{"formula": "NpCs₂At₆", "sg": "Fm3̄m, No. 225", "xc": "r²SCAN+rVV10", "calculated least direct gap [eV]": 1.08}
{"formula": "Rb₃PuP₂O₈", "sg": "C2/m, No. 12", "xc": "r²SCAN", "distance to the next valence band of its spin [eV]": 0.15, "distance to the valence top of the other spin [eV]": 2.73}
{"formula": "YSc4S6", "sg": "Cmcm", "xc": "r²SCAN", "unscreened plasma energy of free electrons [eV]": 3.24, "least unscreened plasma energy over polarisations [eV]": 1.02, "lowest plasmon [eV]": 1.99, "width of clear window above plasmon [eV]": 0.00, "plasmonic quality −ε1/ε2 at 633 nm": 0.39, "sunlight absorbed by an opaque piece [%]": 56}
{"formula": "Zr-Ta-In compound Zr₁₂TaIn₃", "sg": "P4/mmm, No. 123", "xc": "r²SCAN", "states at the Fermi level [per eV per atom]": 0.90}